Computed values

MgIr2Al3 in Cmmm by DFT (r2SCAN) => CIELAB lightness 71, CIELAB a* (+ red, − green) 5, CIELAB b* 15, chroma C* 16